DFT results

Crystal & Symmetry & Functional & Specific surface energy [J/m^2] \\
\hline
Hf$_{6}$ON$_{2}$(11$\bar{2}$1) surface & P$\bar{3}$1m & DFT-r2SCAN & 1.80 \\